Computed values

With DFT-PBEsol, we obtain for ZrO$_{2}$ in the tetragonal P42/nmc phase with 3.12% barium and 6.25% niobium substitution on the cation sublattice (0 GPa, Zr$_{29}$Nb$_{2}$BaO$_{64}$ quasirandom supercell, single configuration) (remark: the same calculation in r2SCAN+rVV10 missed its lab check; the tetragonal cell is distorted, and is tetragonal only on average; the cell is held, and may deform if free) an orientationally averaged static dielectric constant, clamped cell of 43.7, a lowest principal clamped static permittivity ε^S of 22.9, an intermediate principal value of the clamped static dielectric tensor of 50.2 and a maximum principal value of the clamped static dielectric tensor (constant strain) of 57.9.